Calculated properties

Calculations on trigonal InScN2 (#156) (12 GPa) with LDA yield a volume of 12.8 Å³ per atom. Calculations on orthorhombic NbMoRuCo (#47) (+2.4% isotropic strain within the (001) plane) with MACE-MPA-0 (machine-learned potential) yield a volume of 14.8 Å³ per atom.